## amorphous In-Zn mixed oxide with a molar In-to-Zn ratio of 1:5, O atom (neighbours Zn at 1.94 Å (which has 4 O), Zn at 1.95 Å (4 O), Zn at 2.02 Å (4 O), In at 2.23 Å (6 O); 3.99 Å from the defect) at an O vacancy (charge 0; the missing O was bonded to 2 In and 2 Zn; nearest metals In at 1.2 Å, Zn at 2.0 Å, In at 2.5 Å, Zn at 2.7 Å and Zn at 3.6 Å)
HSE06 on r2SCAN geometries results
remark: such values missed their lab check; a learned potential made the glass
quadrupole coupling C_Q of ¹⁷O: 2.37 MHz
field-gradient asymmetry η: 0.51

## amorphous In-Ga oxide (In:Ga = 3:1), O atom (bonded to 2 In and 1 Ga; 2.59 Å from the defect) at interstitial H (charge -1; as a hydroxyl; nearest metals In at 2.5 Å, Ga at 2.7 Å, In at 2.8 Å, In at 2.8 Å and In at 3.1 Å)
LAK on r2SCAN geometries results
remark: such values missed their lab check; a learned potential made the glass; metals trap two of the electrons, and in HSE06 such forms are almost never as stable as charge +1
quadrupole coupling C_Q of ¹⁷O: 4.56 MHz

## amorphous InGaZnO4 of low density (4.75 g/cm³), O atom (bonded to 2 In and 1 Zn; 2.97 Å from the defect) at an O vacancy (charge 0; the missing O was bonded to 2 In and 1 Ga; nearest metals Ga at 1.4 Å, In at 2.0 Å, In at 2.0 Å, Ga at 3.1 Å and Zn at 3.1 Å)
r2SCAN meta-GGA results
remark: such values missed their lab check; a learned potential made the glass
quadrupole coupling C_Q of ¹⁷O: 4.92 MHz
field-gradient asymmetry η: 0.36

## amorphous InGaZnO_x (In/Ga/Zn molar ratio 5/1/3), O atom (bonded to 1 In and 2 Ga; 1.82 Å from the defect) at interstitial H (charge -1; as a hydroxyl; nearest metals Zn at 2.6 Å, In at 2.6 Å, Ga at 2.6 Å, Zn at 2.6 Å and Ga at 2.7 Å)
LAK on r2SCAN geometries results
remark: such values missed their lab check; a learned potential made the glass; it may ionize in a larger cell; metals trap two of the electrons, and in HSE06 such forms are almost never as stable as charge +1; includes a lasting rearrangement of the glass
quadrupole coupling C_Q of ¹⁷O: 4.59 MHz

## amorphous Ga-Zn mixed oxide with a molar Ga-to-Zn ratio of 1:2, O atom (bonded to 1 Ga and 2 Zn at 1.84 to 1.98 Å), defect-free, quenched sample 6
r2SCAN with semicore states results
remark: such values missed their lab check; a learned potential made the glass
quadrupole coupling C_Q of ¹⁷O: 4.32 MHz

## amorphous In-Zn oxide (In:Zn = 2:1), O atom (bonded to 3 In; 3.95 Å from the defect) at an O vacancy holding one H (charge -1; as H on metal; the missing O was bonded to 4 In; nearest metals In at 2.0 Å, In at 2.2 Å, In at 2.3 Å, In at 2.6 Å and Zn at 3.5 Å)
HSE06 on r2SCAN geometries results
remark: such values missed their lab check; a learned potential made the glass; it may ionize in a larger cell; metals trap two of the electrons, and in HSE06 such forms are almost never as stable as charge +1
quadrupole coupling C_Q of ¹⁷O: 4.36 MHz

## amorphous In-Zn mixed oxide with a molar In-to-Zn ratio of 5:1, O atom (bonded to 4 In; 3.13 Å from the defect) at interstitial H (charge -1; as H on metal; nearest metals In at 1.8 Å, In at 1.9 Å, In at 2.1 Å, Zn at 3.1 Å and In at 3.4 Å)
HSE06 on r2SCAN geometries results
remark: such values missed their lab check; a learned potential made the glass; the structure isn't a minimum in HSE06; usually not the lowest form at this charge
quadrupole coupling C_Q of ¹⁷O: 2.54 MHz

## amorphous InGaZnO_x (In/Ga/Zn molar ratio 2/3/1), O atom (bonded to 2 In and 1 Ga; 2.83 Å from the defect) at an O vacancy holding one H (charge +1; as H on metal; the missing O was bonded to 1 In, 2 Ga and 1 Zn; nearest metals Ga at 2.0 Å, Zn at 2.1 Å, In at 2.3 Å, Ga at 2.4 Å and Ga at 3.4 Å)
LAK on r2SCAN geometries results
remark: such values missed their lab check; a learned potential made the glass; includes a lasting rearrangement of the glass
quadrupole coupling C_Q of ¹⁷O: 4.10 MHz

## amorphous In-Zn oxide (In:Zn = 1:1), O atom (bonded to 2 In and 2 Zn at 1.94 to 2.21 Å), defect-free, quenched sample 6
LAK on r2SCAN geometries results
remark: such values missed their lab check; a learned potential made the glass
quadrupole coupling C_Q of ¹⁷O: -1.41 MHz

## amorphous In-Zn mixed oxide with a molar In-to-Zn ratio of 1:2, O atom (bonded to 3 In and 1 Zn at 1.99 to 2.43 Å), defect-free, quenched sample 7
LAK on r2SCAN geometries results
remark: such values missed their lab check; a learned potential made the glass
quadrupole coupling C_Q of ¹⁷O: 2.84 MHz

## amorphous In-Ga mixed oxide with a molar In-to-Ga ratio of 1:1, O atom (bonded to 3 In; 3.28 Å from the defect) at an O vacancy (charge 0; the missing O was bonded to 3 In and 1 Ga; nearest metals Ga at 1.6 Å, In at 2.1 Å, In at 2.3 Å, In at 2.6 Å and In at 3.2 Å)
HSE06 on r2SCAN geometries results
remark: such values missed their lab check; a learned potential made the glass; the sign means little, as η is near 1
quadrupole coupling C_Q of ¹⁷O: -4.71 MHz

## amorphous Ga-Zn mixed oxide with a molar Ga-to-Zn ratio of 1:1, O atom (bonded to 1 Ga and 3 Zn at 1.89 to 2.08 Å), defect-free, quenched sample 4
LAK on r2SCAN geometries results
remark: such values missed their lab check; a learned potential made the glass
quadrupole coupling C_Q of ¹⁷O: -2.63 MHz

## amorphous In-Zn oxide (In:Zn = 1:3), O atom (bonded to 2 In and 2 Zn; 2.61 Å from the defect) at an O vacancy holding one H (charge -1; as H on metal; the missing O was bonded to 1 In and 3 Zn; nearest metals Zn at 1.3 Å, In at 2.0 Å, Zn at 2.1 Å, Zn at 2.3 Å and Zn at 3.1 Å)
r2SCAN meta-GGA results
remark: such values missed their lab check; a learned potential made the glass; it may ionize in a larger cell; metals trap two of the electrons, and in HSE06 such forms are almost never as stable as charge +1
quadrupole coupling C_Q of ¹⁷O: -2.45 MHz
field-gradient asymmetry η: 0.63

## amorphous Ga-Zn mixed oxide with a molar Ga-to-Zn ratio of 5:1, O atom (bonded to 3 Ga; 3.71 Å from the defect) at interstitial H (charge -1; as a hydroxyl; nearest metals Zn at 2.2 Å, Ga at 2.6 Å, Ga at 2.7 Å, Ga at 2.8 Å and Ga at 2.9 Å)
HSE06 on r2SCAN geometries results
remark: such values missed their lab check; a learned potential made the glass; metals trap two of the electrons; includes a lasting rearrangement of the glass
quadrupole coupling C_Q of ¹⁷O: 4.31 MHz

## amorphous Ga2O3, O atom (bonded to 3 Ga; 2.76 Å from the defect) at an O vacancy holding one H (charge -1; as H on metal; the missing O was bonded to 3 Ga; nearest metals Ga at 1.7 Å, Ga at 1.9 Å, Ga at 2.1 Å, Ga at 3.1 Å and Ga at 3.3 Å)
HSE06 on r2SCAN geometries results
remark: such values missed their lab check; a learned potential made the glass; metals trap two of the electrons; includes a lasting rearrangement of the glass
quadrupole coupling C_Q of ¹⁷O: 4.56 MHz

## amorphous In-Ga mixed oxide with a molar In-to-Ga ratio of 2:1, O atom (bonded to 2 In and 1 Ga at 1.81 to 2.18 Å), defect-free, quenched sample 3
LAK on r2SCAN geometries results
remark: such values missed their lab check; a learned potential made the glass
quadrupole coupling C_Q of ¹⁷O: 4.95 MHz

## amorphous InGaZnO_x (In/Ga/Zn molar ratio 1/3/6), O atom (bonded to 2 Ga and 1 Zn; 3.65 Å from the defect) at interstitial H (charge -1; as a hydroxyl; nearest metals Ga at 2.5 Å, Zn at 2.7 Å, Ga at 2.8 Å, Zn at 2.9 Å and In at 2.9 Å)
r2SCAN meta-GGA results
remark: such values missed their lab check; a learned potential made the glass; metals trap two of the electrons, and in HSE06 such forms are almost never as stable as charge +1; includes a lasting rearrangement of the glass
quadrupole coupling C_Q of ¹⁷O: 4.61 MHz
field-gradient asymmetry η: 0.85

## amorphous InGaZnO_x (In/Ga/Zn molar ratio 3/2/1), O atom (bonded to 3 In and 1 Zn; 3.33 Å from the defect) at an O vacancy holding one H (charge -1; as H on metal; the missing O was bonded to 1 In, 1 Ga and 2 Zn; nearest metals Ga at 1.8 Å, Zn at 1.8 Å, In at 2.4 Å, Zn at 2.4 Å and Ga at 2.6 Å)
HSE06 on r2SCAN geometries results
remark: such values missed their lab check; a learned potential made the glass; it may ionize in a larger cell; metals trap two of the electrons, and in HSE06 such forms are almost never as stable as charge +1
quadrupole coupling C_Q of ¹⁷O: -2.51 MHz

## amorphous In-Ga-Zn oxide (In:Ga:Zn = 10:1:1), O atom (bonded to 3 In and 1 Zn at 2.04 to 2.28 Å), defect-free, quenched sample 5
LAK on r2SCAN geometries results
remark: such values missed their lab check; a learned potential made the glass
quadrupole coupling C_Q of ¹⁷O: 3.24 MHz

## amorphous Ga-Zn oxide (Ga:Zn = 2:1), O atom (bonded to 2 Ga and 1 Zn; 3.96 Å from the defect) at interstitial H (charge +1; as a hydroxyl; nearest metals Ga at 2.3 Å, Zn at 2.5 Å, Zn at 2.5 Å, Ga at 2.9 Å and Ga at 3.1 Å)
LAK on r2SCAN geometries results
remark: such values missed their lab check; a learned potential made the glass
quadrupole coupling C_Q of ¹⁷O: 5.70 MHz

## amorphous In-Ga mixed oxide with a molar In-to-Ga ratio of 1:2, O atom (bonded to 1 In and 3 Ga; 3.48 Å from the defect) at an O vacancy (charge +2; the missing O was bonded to 1 In and 2 Ga; nearest metals Ga at 1.7 Å, Ga at 2.0 Å, In at 2.5 Å, Ga at 3.0 Å and Ga at 3.0 Å)
r2SCAN meta-GGA results
remark: such values missed their lab check; a learned potential made the glass
quadrupole coupling C_Q of ¹⁷O: 1.63 MHz
field-gradient asymmetry η: 0.76

## amorphous InGaZnO_x (In/Ga/Zn molar ratio 1/1/2), O atom (bonded to 4 Zn at 1.92 to 2.06 Å), defect-free, quenched sample 8
r2SCAN with semicore states results
remark: such values missed their lab check; a learned potential made the glass
quadrupole coupling C_Q of ¹⁷O: -2.45 MHz

## amorphous In-Ga-Zn oxide (In:Ga:Zn = 1:2:1), O atom (bonded to 3 Ga; 3.61 Å from the defect) at an O vacancy holding one H (charge +1; as H on metal; the missing O was bonded to 1 In and 2 Zn; nearest metals Zn at 1.9 Å, In at 1.9 Å, Zn at 1.9 Å, Ga at 3.5 Å and Ga at 3.7 Å)
r2SCAN meta-GGA results
remark: such values missed their lab check; a learned potential made the glass; includes a lasting rearrangement of the glass
quadrupole coupling C_Q of ¹⁷O: 4.11 MHz
field-gradient asymmetry η: 0.46

## amorphous In2O3, O atom (bonded to 4 In at 2.10 to 2.33 Å) (the higher in coupling of 2 such), defect-free, quenched sample 5
r2SCAN with semicore states results
remark: such values missed their lab check; a learned potential made the glass
quadrupole coupling C_Q of ¹⁷O: 1.88 MHz

## amorphous Ga-Zn mixed oxide with a molar Ga-to-Zn ratio of 1:5, O atom (bonded to 1 Ga and 3 Zn; to 1 Ga and 2 Zn without the defect; 3.70 Å from the defect) at an O vacancy holding one H (charge +1; as H on metal; the missing O was bonded to 1 Ga and 3 Zn; nearest metals Ga at 1.7 Å, Zn at 2.0 Å, Zn at 2.3 Å, Zn at 2.4 Å and Zn at 3.4 Å)
HSE06 on r2SCAN geometries results
remark: such values missed their lab check; a learned potential made the glass
quadrupole coupling C_Q of ¹⁷O: -1.43 MHz

## amorphous In-Ga-Zn oxide (In:Ga:Zn = 1:4:1), O atom (bonded to 3 Ga; 2.80 Å from the defect) at an O vacancy holding one H (charge -1; as H on metal; the missing O was bonded to 1 In, 2 Ga and 1 Zn; nearest metals Ga at 1.7 Å, Zn at 2.1 Å, In at 2.3 Å, Ga at 2.6 Å and Ga at 3.4 Å)
r2SCAN meta-GGA results
remark: such values missed their lab check; a learned potential made the glass; metals trap two of the electrons, and in HSE06 such forms are almost never as stable as charge +1; includes a lasting rearrangement of the glass
quadrupole coupling C_Q of ¹⁷O: 6.21 MHz
field-gradient asymmetry η: 0.12

## amorphous In-Ga-Zn oxide (In:Ga:Zn = 2:1:3), O atom (bonded to 2 In and 2 Zn; 3.82 Å from the defect) at interstitial H (charge -1; as a hydroxyl; nearest metals Zn at 2.5 Å, In at 2.5 Å, Zn at 2.5 Å, Zn at 2.6 Å and In at 2.7 Å)
HSE06 on r2SCAN geometries results
remark: such values missed their lab check; a learned potential made the glass; it may ionize in a larger cell; metals trap two of the electrons, and in HSE06 such forms are almost never as stable as charge +1
quadrupole coupling C_Q of ¹⁷O: 1.43 MHz

## amorphous In-Ga-Zn oxide (In:Ga:Zn = 1:1:4), O atom (bonded to 1 In and 3 Zn; 3.83 Å from the defect) at interstitial H (charge +1; as a hydroxyl; nearest metals Zn at 2.3 Å, Ga at 2.6 Å, Ga at 2.7 Å, In at 2.9 Å and Zn at 2.9 Å)
HSE06 on r2SCAN geometries results
remark: such values missed their lab check; a learned potential made the glass; the sign means little, as η is near 1
quadrupole coupling C_Q of ¹⁷O: 1.47 MHz

## amorphous In-Ga oxide (In:Ga = 1:5), O atom (bonded to 3 Ga; 1.54 Å from the defect) at interstitial H (charge -1; as a hydroxyl; nearest metals Ga at 2.5 Å, Ga at 2.5 Å, Ga at 2.6 Å, Ga at 2.6 Å and Ga at 2.9 Å)
HSE06 on r2SCAN geometries results
remark: such values missed their lab check; a learned potential made the glass; metals trap two of the electrons, and in HSE06 such forms are almost never as stable as charge +1; includes a lasting rearrangement of the glass
quadrupole coupling C_Q of ¹⁷O: 3.42 MHz

## amorphous InGaZnO_x (In/Ga/Zn molar ratio 5/1/6), O atom (bonded to 2 In and 2 Zn; 2.83 Å from the defect) at an O vacancy holding one H (charge +1; as H on metal; the missing O was bonded to 4 Zn; nearest metals Zn at 1.9 Å, Zn at 1.9 Å, Zn at 1.9 Å, Zn at 2.2 Å and Ga at 3.4 Å)
LAK on r2SCAN geometries results
remark: such values missed their lab check; a learned potential made the glass; the sign means little, as η is near 1
quadrupole coupling C_Q of ¹⁷O: 4.06 MHz